DFT results

- HCOOH* → CHOH* + O* on Mo(321) precovered with 6.3 Br/nm², in-plane cell area 1.11 nm²: rev-vdW-DF2 oxygen-carbon distance in the activated complex (bond being broken) 1.78 Å, imaginary frequency of the transition state (magnitude, rigid slab) 488 cm-1, total net Bader charge of the adsorbed species in the TS geometry -1.22 e, zero-point energy contribution to the forward activation barrier -0.06 eV
- diamond cubic Si (Fd-3m), Pt on Si's site next to Zn on Si's site, charge -1, spin 1/2, about Cs symmetry, nucleus: Si with 4 Si at 2.35 to 2.36 Å, 5.9 Å from the atom with the most spin, mean of 2 alike: PBEsol on HSE06 geometries (remark: sensitive to the k-mesh) integrated spin magnetization in the atom's Voronoi volume 0.014 electrons
- silicon-assisted abstraction RuCl2(CO)3* + Si* → RuCl(CO)3* + SiCl* on Ru(0001) precovered with 12.6 Si per nm², in-plane cell area 1.59 nm²: r2SCAN+rVV10//rev-vdW-DF2 (remark: the same calculation in rev-vdW-DF2 missed its lab check on clean surfaces' barriers; the surface itself rearranges; an adsorbed state may be short-lived; it may split as it lands; the layer has a lower arrangement that the search missed; the barrier may be far too high, as the path may not begin at the reactant's lowest pose; the search may have missed a lower arrangement of the layer) transition-state energy relative to the separately adsorbed reactants 1.21 eV
- vacancy-compensated Sr-doped Pca2₁ Hf0.5Zr0.5O2, Sr on 3.12% of cation sites and vacancies on 1.56% of O sites, (001) film, 0% biaxial strain, Zr16Hf15SrO63 SQS cell, homogeneous polarization switching via the tetragonal phase: r2SCAN (remark: the same calculation in r2SCAN+rVV10 missed its lab check; real films switch at far lower fields) intrinsic coercive field for forward switching, from the steepest slope of the energy path 11.3 MV/cm, backward-switching intrinsic Ec, from the steepest gradient of the energy–polarization path 7.6 MV/cm
- reduced-density amorphous InGaZnO4 (ρ = 5.53 g cm⁻³), In atom (bonded to 6 O; 3.98 Å from the defect) at interstitial H (charge +1; as a hydroxyl; nearest metals Ga at 2.3 Å, Zn at 2.3 Å, Zn at 2.7 Å, Ga at 2.8 Å and In at 3.0 Å): LAK on r2SCAN geometries (remark: such values missed their lab check, which had only other elements; a learned potential made the glass) nuclear quadrupole interaction constant C_Q(¹¹⁵In) 110 MHz
- reaction Mo(PF3)6* → Mo(PF3)5* + PF3* on Si-terminated tetragonal MoSi2(112) precovered with 1.8 PF3 per nm², in-plane cell area 1.65 nm²: harmonic transition-state theory on optB88-vdW//rev-vdW-DF2 (remark: the same calculation in rev-vdW-DF2 missed its lab check on clean surfaces' barriers; counts from the reactant's rearranged layer; may be too fast, as any rise to the separated fragments isn't counted) log10 of the reactive sticking coefficient at 300 °C, neglecting site blocking by the layer -6.6
- amorphous multicomponent oxide with In, Ga and Zn cations in a mole ratio of 1:1:2, random atom, pristine: r2SCAN ΔSCF (remark: not checked against measurements; a learned potential made the glass) ΔEB(O 1s) averaged over the 3 sites with a first coordination shell of 1 In and 2 Zn, measured from the mean O value in the film without defects -0.63 eV, ΔEB(O 1s) averaged over the 9 sites with a first coordination shell of 1 In and 3 Zn, measured from the mean O value in the film without defects -0.09 eV, mean Zn 2p core-level binding-energy shift over 16 sites (relative to the Zn mean in the defect-free film) -0.04 eV, Eb(Zn 2p, lowest of 16 sites) − Eb(Zn 2p, defect-free film mean) -0.52 eV, Zn 2p chemical shift with respect to the average Zn 2p binding energy in the defect-free film, highest of 16 sites 0.40 eV
- 4H-SiC(000-1), with one H on each top C atom, after replacing 6.1 H per nm² by F, 0.98 nm² cell: RPBE//r2SCAN+rVV10 (remark: a rebuilt layer, which a real surface needn't reach; on the hexagonally stacked one of this polytype's two terraces; r2SCAN+rVV10 missed its lab check on level shifts) modification-induced vacuum level shift, measured against the potential deep inside the slab 2.21 eV
- Ga vacancy near the SiO2/GaN interface, polar faces, 6.0-Å depth in GaN relative to interface 1, (0001) (Ga-polar) GaN face adjoining SiO2, bonded to 4 N atoms: TASK (remark: one site in one model; not converged with the cell's size; an unsure charge correction; the same calculation in HSE06 missed its lab check) thermodynamic charge-state transition energy (-1/-2) from the valence band top of GaN 1.05 eV, thermodynamic charge-state transition energy (-2/-3) from the valence band top of GaN 1.66 eV
- bare (-111) surface of monoclinic HfO2, surface Hf atom (bonded to 6 O, and to S of the adsorbate; 1.1 Å below the adsorbate-free surface's top heavy atom) beside intact adsorbed MeSH, adsorbate coverage of 0.76 per nm²: r2SCAN+rVV10 (remark: at best metastable, as a reacted form is lower) smallest bonded Hf–O distance 2.08 Å, max. Hf-O bond distance 2.28 Å, surface–adsorbate Hf–S bond length 2.76 Å
- amorphous multicomponent oxide with In, Ga and Zn cations in a mole ratio of 2:1:2, O atom (bonded to 2 In, 1 Ga and 1 Zn; 3.31 Å from the defect) at an O vacancy (charge +2; the missing O was bonded to 2 In, 1 Ga and 1 Zn; nearest metals Ga at 1.6 Å, Zn at 2.1 Å, In at 2.6 Å, In at 2.8 Å and Zn at 3.4 Å): r2SCAN (remark: not checked against measurements; a learned potential made the glass; without the cell's charged background, about 0.2 eV higher per unit of positive charge; with the core hole its sign may differ) initial-state ΔBE(O 1s) vs. the O mean in the defect-free film -0.27 eV, initial-state ΔBE(O 1s) vs. the same atom without the defect 0.08 eV
- bare TiN(100), surface Ti atom (bonded to 5 N, and to O of the adsorbate; 0.1 Å above the adsorbate-free surface's top heavy atom) beside intact adsorbed SOCl2, coverage 0.86 per nm²: PBEsol ΔSCF on r2SCAN+rVV10 geometries (remark: its lab check passed, but had no case like this; partly dissociated, with a bond stretched by over 18%; at best metastable, as a reacted form is lower) EB(Ti 2p3/2) − EB(substrate Ti 2p3/2) 0.37 eV
- SiO2(101) (α-cristobalite, 4.9 single silanols/nm²), band of the O-H stretch of OH bonded to Ru and Si (one mode per cell) at the reacting site before the step O-Ru(C5H5)* + H2O → O-Ru(OH)* + CpH (earlier: RuCp2 binds at O-H and loses Cp as CpH), in-plane cell area of 1.6 nm²: r2SCAN+rVV10 average length of the stretching bonds 0.963 Å, Cartesian harmonic force constant k coupling the two atoms along their bond 48.7 eV/Å²
- amorphous SrTiO3 network, reaction Sr-O + H2 → Sr-H + H-O of one molecule with one Sr-O bond, at a representative 2.48 Å Sr–O bond, with the attacked Sr coordinated by 6 O, and the leaving O by 1 Ti and 3 Sr at 99°, 110° and 149° to that bond: r2SCAN+rVV10 (remark: a learned potential made the glass; other bonds change too; reducing the cations instead may be far more favourable; the attacked bond doesn't fully break) transition-state ΔZPE with respect to the free molecule and the bare glass 0.18 eV, zero-point energy correction to the reaction energy (relative to the free gas and the empty glass) 0.24 eV
- near-interfacial V_O defect with one N atom added, a-HfO2 on a-SiO2, 0.3 Å into the a-HfO2 from interface 1: HISS (remark: one site in one model; shallow levels aren't counted) q(EF = E_VBM), a-HfO2 2 e, stable charge state with the Fermi level at the conduction band minimum of a-HfO2 -1 e
- Al(dmap)(CH3) adsorbed on Al/Ni-terminated NiAl(110) precovered with 3.2 Al(CH3) per nm², 0.94 nm² cell, dmap: 1-dimethylamino-2-propoxide: rev-vdW-DF2 (remark: this method missed its lab check on clean surfaces) formation energy relative to Al(s), CH4(g), H2O(g), NH3(g) and H2(g) 1.99 eV, adsorption energy penalty vs. the clean surface (positive = weaker binding) 0.10 eV
- clean amorphous Al2O3 surface, surface Al atom (bonded to 3 O, and to Cl of the adsorbate; 0.3 Å below the adsorbate-free surface's top heavy atom) beside intact adsorbed SiH2Cl2, adsorbate coverage of 0.90 per nm²: HSE06 ΔSCF on r2SCAN+rVV10 geometries (remark: its lab check passed, but had no case like this; one small patch, and a learned potential made the glass; at best metastable, as a reacted form is lower) EB(Al 2p3/2) − EB(substrate Al 2p3/2) -0.29 eV
- hydroxylated wz-ZnO(0001) with 5.6 bridging OH per nm², reaction OH* + H2S → SH* + H2O (surface group's replacement), A = 1.08 nm² per surface cell: HSE06-D3(BJ)//r2SCAN+rVV10 (remark: not checked against measurements; a barrierless path may exist; a higher saddle may lie on the way; the polar slab has an unscreened field; the product isn't quite the equation's; the saddle covers only a later part of the step; the saddle covers only part of the step) reverse barrier height with respect to the products in their adsorbed state 0.44 eV
- Pt-substitutional Mn in freestanding ML 1T-PtSe2: r2SCAN+rVV10 stable defect charge q (EF = midgap) 0.00 e
- amorphous In-Ga oxide (In:Ga = 1:2), O atom (bonded to 1 In and 3 Ga; 3.22 Å from the defect) at interstitial H (charge -1; as H on metal; nearest metals Ga at 1.6 Å, Ga at 2.0 Å, Ga at 2.9 Å, Ga at 3.0 Å and In at 3.1 Å): r2SCAN (remark: such values missed their lab check; a learned potential made the glass; usually not the lowest form at this charge; the sign means little, as η is near 1) ¹⁷O quadrupole coupling constant (C_Q) 3.22 MHz, quadrupolar asymmetry parameter ηQ 0.94
- N_O near the SiO2/Al0.25Ga0.75N polar-face interfaces, within amorphous SiO2, 1.1 Å from interface 1 (Al0.25Ga0.75N (0001), metal face, against SiO2), site bound to 1 Al + 1 Si: r2SCAN (remark: one site in one model; the same calculation in HSE06 missed its lab check) thermodynamic charge-state transition energy (+2/+1) from the valence band top of Al0.25Ga0.75N 0.08 eV, thermodynamic charge-state transition energy (+1/0) from the valence band top of Al0.25Ga0.75N 0.89 eV, thermodynamic charge-state transition energy (0/-1) from the valence band top of Al0.25Ga0.75N 2.13 eV
- clean W(110), surface W atom (bonded to 10 W, and to O of the adsorbate; 0.2 Å above the adsorbate-free surface's top heavy atom) beside reacted WOCl4 (split into ClOW (on W) and 3 × Cl (on W)), adsorbate coverage of 0.88 per nm²: RPBE ΔSCF on r2SCAN+rVV10 geometries (remark: its lab check passed, but had no case like this; other products may be lower) W 4f7/2 core-level binding energy relative to EF (calibrated against one experimental peak) 31.69 eV, EB(W 4f7/2) − EB(substrate W 4f7/2) 0.30 eV
- amorphous multicomponent oxide with In, Ga and Zn cations in a mole ratio of 1:1:4, O atom (bonded to 1 Ga and 2 Zn; 3.12 Å from the defect) at an O vacancy (charge 0; the missing O was bonded to 4 Zn; nearest metals Zn at 1.6 Å, Zn at 1.7 Å, Zn at 1.8 Å, Zn at 1.8 Å and Ga at 3.5 Å): LAK on r2SCAN geometries (remark: such values missed their lab check; a learned potential made the glass) ¹⁷O quadrupole coupling constant (C_Q) 2.88 MHz
- clean (010) surface of β-Ga2O3, surface Ga atom (bonded to 3 O, and to N of the adsorbate; 0.3 Å below the adsorbate-free surface's top heavy atom) beside reacted SiH(NMe2)3 (split into C4H12N2Si (on Ga and O), H (on Ga) and C2H6N (on Ga)), adsorbate coverage of 0.73 per nm²: HSE06 ΔSCF on r2SCAN+rVV10 geometries (remark: its lab check passed, but had no case like this; the surface is metastable, as it has a lower form; other products may be lower) EB(Ga 2p3/2) − EB(substrate Ga 2p3/2) 0.07 eV
- SiH2I2* → SiHI2* + H* reaction on CO-precovered (6.2 CO/nm²) RuSi(110) of CsCl type with Ru/Si termination, in-plane cell area 0.97 nm²: optB88-vdW//rev-vdW-DF2 (remark: the same calculation in rev-vdW-DF2 missed its lab check on clean surfaces' barriers; it may split as it lands) Ea from the adsorbed reactant 0.52 eV
- bare Ge(100), with buckled dimers (p(2×2)), band of the Ge-N stretch of N bonded to two C and Ge (one mode per cell) at the reacting site after the step Hf(NMe2)4 → Hf(NMe2)3* + NMe2*, 1.3 nm² cell: rev-vdW-DF2 (remark: the product may have lower forms) average length of the stretching bonds 1.900 Å
- amorphous multicomponent oxide with In, Ga and Zn cations in a mole ratio of 3:1:1, O atom (bonded to 3 In; 2.08 Å from the defect) at an O vacancy holding two H (charge +2; as one H on metal and a hydroxyl; the missing O was bonded to 1 In and 2 Ga; nearest metals Ga at 1.9 Å, Ga at 2.2 Å, In at 2.8 Å, In at 3.4 Å and In at 3.5 Å): r2SCAN (remark: not checked against measurements; a learned potential made the glass; without the cell's charged background, about 0.2 eV higher per unit of positive charge; with the core hole its sign may differ) initial-state ΔBE(O 1s) vs. the O mean in the defect-free film -0.30 eV, initial-state ΔBE(O 1s) vs. the same atom without the defect 0.37 eV
- Al2O3 layer on the (0001) surface of GaN, Ga atom (bonded to 4 N at 1.91 to 2.05 Å; 3.2 Å from the defect's centre; 4.3 Å into the GaN from the interface at the N face (000-1) of GaN) at a Ga vacancy (charge +3; 4.2 Å into the GaN from the interface at the N face (000-1) of GaN) in a stack: HSE06 ΔSCF (remark: atoms' shifts narrowly missed their lab check; one small model of the interface; the glass has partly ordered; atoms move off their sites; not converged with the cell's size) Ga 2p binding energy shift with respect to the same atom without the defect 0.87 eV
- AlN (aluminum nitride) (P63mc, No. 186), cleavage through a sheet of Si on Al sites in the (10-10) plane, WZ phase, Si coverage of the plane 1.62 nm⁻² = 1 per 4 primitive surface cells, cell charge q = 0, interlayer distance at the cut 1.79 Å, both surfaces Al–N terminated: r2SCAN (remark: not checked against measurements) change in rigid work of separation per Si atom relative to the pure crystal -2.90 eV, maximum traction under rigid separation 41.1 GPa, relative change in maximum cleavage stress compared with the pristine crystal -7.7 %
- Cu (copper) (Fm-3m, No. 225), Ni-B pair (Ni on Cu's site and interstitial B), supercell of 108 sites, pair distance 4.03 Å, 1 shared host neighbour, B with 6 neighbouring Cu: r2SCAN (remark: not checked against measurements; the lone B has another site of nearly the same energy; may not be converged with the k-mesh) pair binding energy (positive when binding is favorable) -0.001 eV
- amorphous multicomponent oxide with In, Ga and Zn cations in a mole ratio of 1:3:2, Ga atom (with a share of the trapped electrons; neighbours O at 1.89, 1.89 and 1.94 Å; nearest metal Ga at 2.39 Å; 2.52 Å from the defect) at an O vacancy (charge 0; the missing O was bonded to 3 Ga; nearest metals Ga at 1.6 Å, Ga at 2.5 Å, Zn at 2.6 Å, Ga at 2.6 Å and Ga at 3.3 Å): HSE06 ΔSCF on r2SCAN geometries (remark: not checked against measurements; a learned potential made the glass) Ga 2p binding energy relative to the average for gallium in the defect-free film -0.11 eV
- second transition state in the aqueous cleavage of the Si-O bond of SiF-O at a bridgehead of the cage Si(OSiH2O)3SiH (a cluster model of SiO2) by HF with H3O⁺, 3 further explicit waters, etchant at 1 mol/L, its parts already together, associative path; at this point: H transfer: B3LYP-D4/C-PCM Si–O distance to the leaving group 1.862 Å, imag. freq. (abs. value) 519 cm-1